DFT results

Sr2Mg3GaSn4 in P-4m2, neutral B interstitial, 30-atom cell, from the pure elements / GGA-PBEsol / E_f: 2.0 eV
Mg2Pb3S3Se2 in Cm, neutral Pb vacancy (site 1 of 3), 30-atom cell, from the pure elements / DFT-LDA (remark: doubtful: it includes the strain energy of another functional's geometry) / E_f: 2.5 eV
La2Cu3Ga in Fmmm, neutral La-on-Ga antisite, 36-atom cell, from the pure elements / r2SCAN+SOC (remark: doubtful: it includes the strain energy of another functional's geometry) / E_f: 2.0 eV
Ta2PdC in R-3m, neutral C monovacancy, 28-atom cell, from the pure elements / HSE (remark: doubtful: it includes the strain energy of another functional's geometry) / E_f: 2.5 eV
Ta2NbVN4 in Pmm2, neutral Nb vacancy, 32-atom cell, from the pure elements / PET-OMat-S (machine-learned potential) / E_f: 3.0 eV
MgHfTi2O7 in C2, neutral Ti interstitial, 33-atom cell, from the pure elements / HSE / E_f: 0.8 eV
Mg3Y2Cu in R-3m, neutral Mg-on-Cu antisite, 24-atom cell, from the pure elements / HSE (remark: doubtful: it includes the strain energy of another functional's geometry) / E_f: 0.0 eV
K4Cu2AsSb in Amm2, neutral As-on-Cu antisite, 32-atom cell, from the pure elements / r²SCAN / E_f: 0.1 eV
Y2Pd5Si2 in P4/mmm, neutral Y monovacancy (12-fold site), 36-atom cell, from the pure elements / MACE-MPA-0 (machine-learned potential) / E_f: 3.9 eV
Cu6SnO8 in Fm-3m, neutral O monovacancy, 30-atom cell, from the pure elements / PBEsol+D3(BJ) (remark: doubtful: it includes the strain energy of another functional's geometry) / E_f: 2.4 eV
In3Al3PSb5 in P3m1, neutral P-on-Al antisite (site 2 of 3), 36-atom cell, from the pure elements / HSE (remark: doubtful: it includes the strain energy of another functional's geometry) / E_f: 2.2 eV
Zr2PtPdCu2In2 in P-4m2, neutral Zr-on-Pd antisite, 32-atom cell, from the pure elements / r2SCAN+SOC (remark: doubtful: it includes the strain energy of another functional's geometry) / E_f: 3.0 eV